{"formula": "SnSrP", "case": "thin film exposing the (100) face, ≈9-Å-thick layer with the outermost Sn substituted by Ga, indices in the ordered crystal's lattice basis", "xc": "PBEsol", "remark": "doubtful", "density of states within about 0.2 eV of the Fermi level [states/eV per atom]": 0.268}
{"formula": "HgZnPt₂Si₄", "sg": "P3̄m1, no. 164", "xc": "LDA", "density [g/cm³]": 9.301, "mean distance to the nearest neighbour [Å]": 2.484, "lattice constant a [Å]": 3.907, "lattice constant c [Å]": 10.38, "mean distance from Zn to its 8 nearest neighbours [Å]": 2.627, "mean distance from Hg to its 8 nearest neighbours [Å]": 2.849}
{"formula": "Au₃Ag₂Sr", "sg": "Cmmm, no. 65", "xc": "PBE", "mean distance from Au to its 6 nearest neighbours [Å]": 2.863}
{"formula": "Si₂CGe", "sg": "P3m1, no. 156", "case": "(112̄0) surface plane, 8.7 Å thin film", "xc": "PBE", "density of states within about 0.2 eV of the Fermi level [states/eV per atom]": 0.172}